Calculated properties

Formula & Space group & Case & Functional & Frequency ω at which the normalized cumulative κ_L of 100 nm grains reaches 50% [cm-1] & Frequency ω at which the normalized cumulative κ_L of 100 nm grains reaches 90% [cm-1] \\
\hline
TlCuZrSe3 & Cmcm & at 300 K & DFT (r2SCAN) & 74 & 158 \\